{"compound": "CH3CHCH2 on the Si-terminated C49-TiSi2(021) surface (a < c < b)", "method": "optB88-vdW//rev-vdW-DF2", "remark": "the same calculation in rev-vdW-DF2 missed its lab check on binding energies", "ΔG_ads (harmonic approximation, 200 °C, 10 Pa) [eV]": 0.24, "ΔG_ads (harmonic approximation, 300 °C, 10 Pa) [eV]": 0.51, "ΔG_ads (harmonic approximation, 400 °C, 10 Pa) [eV]": 0.78}
{"compound": "CH3F adsorbed on Ni/Si-terminated NiSi(010) (axes b < a < c)", "method": "r2SCAN+rVV10//rev-vdW-DF2", "remark": "the same calculation in rev-vdW-DF2 missed its lab check on binding energies", "ΔG_ads (harmonic approximation, 200 °C, 10 Pa) [eV]": 0.70, "ΔG_ads (harmonic approximation, 300 °C, 10 Pa) [eV]": 0.89, "ΔG_ads (harmonic approximation, 400 °C, 10 Pa) [eV]": 1.07}
{"compound": "CF3CHO/Ir(211) adsorption system", "method": "rev-vdW-DF2", "remark": "this method missed its lab check on binding energies", "ΔG_ads (harmonic approximation, 200 °C, 10 Pa) [eV]": -0.51, "ΔG_ads (harmonic approximation, 300 °C, 10 Pa) [eV]": -0.23, "ΔG_ads (harmonic approximation, 400 °C, 10 Pa) [eV]": 0.05}
{"compound": "CH3F adsorbed on Ni-terminated δ-Ni2Si(100) (axes b < a < c)", "method": "r2SCAN+rVV10//rev-vdW-DF2", "remark": "the same calculation in rev-vdW-DF2 missed its lab check on binding energies", "ΔG_ads (harmonic approximation, 200 °C, 10 Pa) [eV]": 0.55, "ΔG_ads (harmonic approximation, 300 °C, 10 Pa) [eV]": 0.75, "ΔG_ads (harmonic approximation, 400 °C, 10 Pa) [eV]": 0.95}
{"compound": "CH3N(CH3)CH2CHCH2 adsorbed on Al-terminated θ-CuAl2(001)", "method": "r2SCAN+rVV10//rev-vdW-DF2", "remark": "the same calculation in rev-vdW-DF2 missed its lab check on binding energies", "ΔG_ads (harmonic approximation, 200 °C, 10 Pa) [eV]": -0.52, "ΔG_ads (harmonic approximation, 300 °C, 10 Pa) [eV]": -0.21, "ΔG_ads (harmonic approximation, 400 °C, 10 Pa) [eV]": 0.09}
{"compound": "adsorbed CO2 on ε-TaN(10-11) (N termination)", "method": "rev-vdW-DF2", "remark": "this method missed its lab check on binding energies", "ΔG_ads (harmonic approximation, 200 °C, 10 Pa) [eV]": -1.37, "ΔG_ads (harmonic approximation, 300 °C, 10 Pa) [eV]": -1.11, "ΔG_ads (harmonic approximation, 400 °C, 10 Pa) [eV]": -0.86}
{"compound": "SiCl2 adsorbed on Co/Si-terminated CoSi(100)", "method": "RPBE//rev-vdW-DF2", "remark": "the same calculation in rev-vdW-DF2 missed its lab check on binding energies", "ΔG_ads (harmonic approximation, 200 °C, 10 Pa) [eV]": -0.23, "ΔG_ads (harmonic approximation, 300 °C, 10 Pa) [eV]": 0.03, "ΔG_ads (harmonic approximation, 400 °C, 10 Pa) [eV]": 0.29}
{"compound": "surface-bound HF on PtSi (011) in the b < a < c axis setting, Si-terminated", "method": "rev-vdW-DF2", "remark": "this method missed its lab check on binding energies", "ΔG_ads (harmonic approximation, 200 °C, 10 Pa) [eV]": 0.70, "ΔG_ads (harmonic approximation, 300 °C, 10 Pa) [eV]": 0.88, "ΔG_ads (harmonic approximation, 400 °C, 10 Pa) [eV]": 1.06}
{"compound": "CH2NH adsorbed on Si-terminated tetragonal MoSi2(112)", "method": "optB88-vdW//rev-vdW-DF2", "remark": "the same calculation in rev-vdW-DF2 missed its lab check on binding energies", "ΔG_ads (harmonic approximation, 200 °C, 10 Pa) [eV]": -0.43, "ΔG_ads (harmonic approximation, 300 °C, 10 Pa) [eV]": -0.17, "ΔG_ads (harmonic approximation, 400 °C, 10 Pa) [eV]": 0.10}
{"compound": "Ru(acac)3 adsorbed on Al-terminated RuAl(100)", "system": "acac: acetylacetonate", "method": "rev-vdW-DF2", "remark": "this method missed its lab check on binding energies", "ΔG_ads (harmonic approximation, 200 °C, 10 Pa) [eV]": -1.77, "ΔG_ads (harmonic approximation, 300 °C, 10 Pa) [eV]": -1.40, "ΔG_ads (harmonic approximation, 400 °C, 10 Pa) [eV]": -1.04}
{"compound": "Al(C2H5)2F adsorbed on the Al/Ir-terminated IrAl(110) surface", "method": "r2SCAN+rVV10//rev-vdW-DF2", "remark": "the same calculation in rev-vdW-DF2 missed its lab check on binding energies", "ΔG_ads (harmonic approximation, 200 °C, 10 Pa) [eV]": -1.11, "ΔG_ads (harmonic approximation, 300 °C, 10 Pa) [eV]": -0.80, "ΔG_ads (harmonic approximation, 400 °C, 10 Pa) [eV]": -0.49}
{"compound": "CH2NH* on Si-terminated NiSi2(111)", "method": "r2SCAN+rVV10//rev-vdW-DF2", "remark": "the same calculation in rev-vdW-DF2 missed its lab check on binding energies", "ΔG_ads (harmonic approximation, 200 °C, 10 Pa) [eV]": -0.26, "ΔG_ads (harmonic approximation, 300 °C, 10 Pa) [eV]": 0.01, "ΔG_ads (harmonic approximation, 400 °C, 10 Pa) [eV]": 0.27}
{"compound": "CpH adsorbed on Si/Ti-terminated Ti5Si3(0001)", "method": "RPBE//rev-vdW-DF2", "remark": "the same calculation in rev-vdW-DF2 missed its lab check on binding energies; its magnetic state may differ from rev-vdW-DF2's; the program warned about an electronic state", "ΔG_ads (harmonic approximation, 200 °C, 10 Pa) [eV]": 0.56, "ΔG_ads (harmonic approximation, 300 °C, 10 Pa) [eV]": 0.84, "ΔG_ads (harmonic approximation, 400 °C, 10 Pa) [eV]": 1.11}
{"compound": "CH2NH* on Al-terminated Al3Ta(110)", "method": "rev-vdW-DF2", "remark": "this method missed its lab check on binding energies", "ΔG_ads (harmonic approximation, 200 °C, 10 Pa) [eV]": -0.22, "ΔG_ads (harmonic approximation, 300 °C, 10 Pa) [eV]": 0.05, "ΔG_ads (harmonic approximation, 400 °C, 10 Pa) [eV]": 0.32}
{"compound": "N2/Co(0001) adsorption system", "method": "optB88-vdW//rev-vdW-DF2", "remark": "the same calculation in rev-vdW-DF2 missed its lab check on binding energies", "ΔG_ads (harmonic approximation, 200 °C, 10 Pa) [eV]": 0.52, "ΔG_ads (harmonic approximation, 300 °C, 10 Pa) [eV]": 0.74, "ΔG_ads (harmonic approximation, 400 °C, 10 Pa) [eV]": 0.95}
{"compound": "Ru(dmpd)2 adsorbed on Ru(10-15)", "system": "dmpd: 2,4-dimethylpentadienyl", "method": "optB88-vdW//rev-vdW-DF2", "remark": "the same calculation in rev-vdW-DF2 missed its lab check on binding energies; some starts fell apart, so it may be short-lived", "ΔG_ads (harmonic approximation, 200 °C, 10 Pa) [eV]": -3.23, "ΔG_ads (harmonic approximation, 300 °C, 10 Pa) [eV]": -2.94, "ΔG_ads (harmonic approximation, 400 °C, 10 Pa) [eV]": -2.65}
{"compound": "AlH2F adsorbed on the Al/Rh-terminated RhAl(110) surface", "method": "r2SCAN+rVV10//rev-vdW-DF2", "remark": "the same calculation in rev-vdW-DF2 missed its lab check on binding energies", "ΔG_ads (harmonic approximation, 200 °C, 10 Pa) [eV]": -2.42, "ΔG_ads (harmonic approximation, 300 °C, 10 Pa) [eV]": -2.19, "ΔG_ads (harmonic approximation, 400 °C, 10 Pa) [eV]": -1.96}
{"compound": "CH3NCH2 adsorbed on W(110)", "method": "optB88-vdW//rev-vdW-DF2", "remark": "the same calculation in rev-vdW-DF2 missed its lab check on binding energies", "ΔG_ads (harmonic approximation, 200 °C, 10 Pa) [eV]": -1.39, "ΔG_ads (harmonic approximation, 300 °C, 10 Pa) [eV]": -1.11, "ΔG_ads (harmonic approximation, 400 °C, 10 Pa) [eV]": -0.84}
{"compound": "MoOCl3/Mo(110) adsorption system", "method": "r2SCAN+rVV10//rev-vdW-DF2", "remark": "the same calculation in rev-vdW-DF2 missed its lab check on binding energies; some starts fell apart, so it may be short-lived", "ΔG_ads (harmonic approximation, 200 °C, 10 Pa) [eV]": -4.29, "ΔG_ads (harmonic approximation, 300 °C, 10 Pa) [eV]": -3.98, "ΔG_ads (harmonic approximation, 400 °C, 10 Pa) [eV]": -3.67}
{"compound": "MoOI4 adsorbed on Si-terminated Mo3Si(110)", "method": "rev-vdW-DF2", "remark": "this method missed its lab check on binding energies", "ΔG_ads (harmonic approximation, 200 °C, 10 Pa) [eV]": -2.77, "ΔG_ads (harmonic approximation, 300 °C, 10 Pa) [eV]": -2.47, "ΔG_ads (harmonic approximation, 400 °C, 10 Pa) [eV]": -2.17}
{"compound": "SiH2Br2* on Si-terminated NbSi2(10-12)", "method": "optB88-vdW//rev-vdW-DF2", "remark": "the same calculation in rev-vdW-DF2 missed its lab check on binding energies; some starts fell apart, so it may be short-lived", "ΔG_ads (harmonic approximation, 200 °C, 10 Pa) [eV]": 0.35, "ΔG_ads (harmonic approximation, 300 °C, 10 Pa) [eV]": 0.62, "ΔG_ads (harmonic approximation, 400 °C, 10 Pa) [eV]": 0.87}
{"compound": "HI* on Si-terminated HfSi(210) (cell axes b < c < a)", "method": "RPBE//rev-vdW-DF2", "remark": "the same calculation in rev-vdW-DF2 missed its lab check on binding energies", "ΔG_ads (harmonic approximation, 200 °C, 10 Pa) [eV]": 0.82, "ΔG_ads (harmonic approximation, 300 °C, 10 Pa) [eV]": 1.03, "ΔG_ads (harmonic approximation, 400 °C, 10 Pa) [eV]": 1.25}
{"compound": "Al(CH3CH(CH2)CH3)2Cl adsorbed on the Al/Co-terminated CoAl(110) surface", "method": "r2SCAN+rVV10//rev-vdW-DF2", "remark": "the same calculation in rev-vdW-DF2 missed its lab check on binding energies; some starts fell apart, so it may be short-lived; the slab's lower magnetic state isn't used", "ΔG_ads (harmonic approximation, 200 °C, 10 Pa) [eV]": -0.91, "ΔG_ads (harmonic approximation, 300 °C, 10 Pa) [eV]": -0.61, "ΔG_ads (harmonic approximation, 400 °C, 10 Pa) [eV]": -0.31}
{"compound": "SiF3CH3* on Si-terminated CoSi2(111)", "method": "r2SCAN+rVV10//rev-vdW-DF2", "remark": "the same calculation in rev-vdW-DF2 missed its lab check on binding energies", "ΔG_ads (harmonic approximation, 200 °C, 10 Pa) [eV]": 0.83, "ΔG_ads (harmonic approximation, 300 °C, 10 Pa) [eV]": 1.05, "ΔG_ads (harmonic approximation, 400 °C, 10 Pa) [eV]": 1.26}
{"compound": "cyclo[CH2CH2CH2CH2CHCH] on the Si termination of tetragonal WSi2(112)", "method": "optB88-vdW//rev-vdW-DF2", "remark": "the same calculation in rev-vdW-DF2 missed its lab check on binding energies", "ΔG_ads (harmonic approximation, 200 °C, 10 Pa) [eV]": 0.02, "ΔG_ads (harmonic approximation, 300 °C, 10 Pa) [eV]": 0.30, "ΔG_ads (harmonic approximation, 400 °C, 10 Pa) [eV]": 0.58}
{"compound": "surface-bound Al(N(CH3)2)I2 on the (110) facet of gamma-phase TiAl terminated by aluminum atoms", "method": "RPBE//rev-vdW-DF2", "remark": "the same calculation in rev-vdW-DF2 missed its lab check on binding energies; some starts fell apart, so it may be short-lived", "ΔG_ads (harmonic approximation, 200 °C, 10 Pa) [eV]": 0.15, "ΔG_ads (harmonic approximation, 300 °C, 10 Pa) [eV]": 0.45, "ΔG_ads (harmonic approximation, 400 °C, 10 Pa) [eV]": 0.75}
{"compound": "Ta(N(CH3)2)5* on Si-terminated TaSi2(10-12)", "method": "rev-vdW-DF2", "remark": "this method missed its lab check on binding energies", "ΔG_ads (harmonic approximation, 200 °C, 10 Pa) [eV]": 0.47, "ΔG_ads (harmonic approximation, 300 °C, 10 Pa) [eV]": 0.76, "ΔG_ads (harmonic approximation, 400 °C, 10 Pa) [eV]": 1.05}
{"compound": "AlCl3 adsorbed on the Al/Ni-terminated NiAl(110) surface", "method": "r2SCAN+rVV10//rev-vdW-DF2", "remark": "the same calculation in rev-vdW-DF2 missed its lab check on binding energies", "ΔG_ads (harmonic approximation, 200 °C, 10 Pa) [eV]": -0.59, "ΔG_ads (harmonic approximation, 300 °C, 10 Pa) [eV]": -0.34, "ΔG_ads (harmonic approximation, 400 °C, 10 Pa) [eV]": -0.10}
{"compound": "CH3NCCH2 adsorbed on Si-terminated MnP-type RhSi(011) (axes b < a < c)", "method": "optB88-vdW//rev-vdW-DF2", "remark": "the same calculation in rev-vdW-DF2 missed its lab check on binding energies", "ΔG_ads (harmonic approximation, 200 °C, 10 Pa) [eV]": -0.71, "ΔG_ads (harmonic approximation, 300 °C, 10 Pa) [eV]": -0.41, "ΔG_ads (harmonic approximation, 400 °C, 10 Pa) [eV]": -0.12}
{"compound": "TiI3* on Si-terminated TiSi(210) (cell axes b < c < a)", "method": "rev-vdW-DF2", "remark": "this method missed its lab check on binding energies", "ΔG_ads (harmonic approximation, 200 °C, 10 Pa) [eV]": -2.33, "ΔG_ads (harmonic approximation, 300 °C, 10 Pa) [eV]": -2.04, "ΔG_ads (harmonic approximation, 400 °C, 10 Pa) [eV]": -1.75}
{"compound": "adsorbed HI on β-phase Mo2N(001) with a mixed Mo–N termination", "method": "optB88-vdW//rev-vdW-DF2", "remark": "the same calculation in rev-vdW-DF2 missed its lab check on binding energies", "ΔG_ads (harmonic approximation, 200 °C, 10 Pa) [eV]": 0.24, "ΔG_ads (harmonic approximation, 300 °C, 10 Pa) [eV]": 0.45, "ΔG_ads (harmonic approximation, 400 °C, 10 Pa) [eV]": 0.67}
{"compound": "NO adsorbed on the (010) surface of ScSi with mixed Sc/Si termination (lattice parameters c < a < b)", "method": "r2SCAN+rVV10//rev-vdW-DF2", "remark": "the same calculation in rev-vdW-DF2 missed its lab check on binding energies", "ΔG_ads (harmonic approximation, 200 °C, 10 Pa) [eV]": -2.30, "ΔG_ads (harmonic approximation, 300 °C, 10 Pa) [eV]": -2.05, "ΔG_ads (harmonic approximation, 400 °C, 10 Pa) [eV]": -1.81}